Calculated properties

| Formula | Symmetry | Case | Functional | Remark | Result |
|---|---|---|---|---|---|
| CdZn2BeTe4 | I-42m | - | r2SCAN+rVV10 | - | net magnetic moment 0.0 μB/atom |
| Rh3KO6(001) slab | Cmcm, #63 | sites: 1 | RPA, on RPBE's structures | relaxed again to a volume 8% larger than its try's | adsorption energy of O in the RPA 3.03 eV; adsorption energy of OOH in the RPA 3.60 eV; adsorption energy of O less that of OOH in the RPA -0.57 eV |